Computed values

When the (110) surface of Ni2AuCu [P4mm] (7.7 Å film) is calculated with HSEsol (remark: doubtful), the work function φ is 4.50 eV. When a (0001) surface slab of InSn₃ (approx. thickness 11 Å, Pb instead of the outermost In) is calculated with DFT (PBEsol), the work function φ is 4.05 eV. When the (110) surface of Au4Cu [I4/mmm] (8.1 Å film) is calculated with EV93, the work function φ is 4.28 eV. When a (0001) slab of hexagonal Rh₃Pt [P6₃/mmc] (6.6 Å thin film) is calculated with HSE06 hybrid DFT, the work function φ is 5.29 eV. When a (100) slab of orthorhombic MgPtPd₄ [Cmmm] (5.9 Å thin film) is calculated with DFT (PBEsol), the work function φ is 4.89 eV. We ran r²SCAN+SOC on a (100) slab of orthorhombic In₂Te [Cmcm] (6.5 Å thin film) and found that its work function φ is 4.24 eV. When a (112̄0) slab of rhombohedral Ti₂TaNbC₃ [R3m] (7.7 Å thin film) is calculated with DFT (PBEsol), the work function φ is 3.55 eV. When the (110) surface of TiTaMoAl [P4mm] (4.6 Å film) is calculated with DFT (PBEsol), the work function φ is 4.90 eV. When a (110) film of SnAu (about 15 Å thick, with Bi for the outermost Sn) is calculated with HSE06 hybrid DFT, the work function φ is 4.15 eV. When a (110) surface slab of Hf₂Au₃ (approx. thickness 7 Å, Cu instead of the outermost Au) is calculated with DFT (PBEsol), the work function φ is 4.22 eV. We ran rVV10 on a free-standing 2D crystal of monoclinic ScIBr [P2₁/m] (4 layers thick) and found that its work function φ is 3.51 eV. We ran r2SCAN meta-GGA on a (010) surface slab of Sc₅HfZn₆ (~14 Å slab cut parallel to {110} of the cubic parent structure, with Zr occupying the outermost Sc sites) and found that its work function φ is 4.03 eV. When a (010) slab of orthorhombic ZrTi₂WN₂ [Amm2] (3.5 Å thin film) is calculated with DFT-LDA, the work function φ is 3.24 eV. When a (100) slab of tetragonal Hf₆MoAl [I4/mmm] (9.0 Å thin film) is calculated with DFT (PBEsol), the work function φ is 4.14 eV. When a (112̄0) slab of trigonal Ir₇Rh₂ [P3̄1m] (4.7 Å thin film) is calculated with HSE06 hybrid DFT, the work function φ is 5.27 eV. We ran HISS on a (112̄0) surface slab of Zr₃O (thickness: approx. 11 Å) (remark: doubtful: this k-mesh is coarse for a metal) and found that its work function φ is 3.37 eV.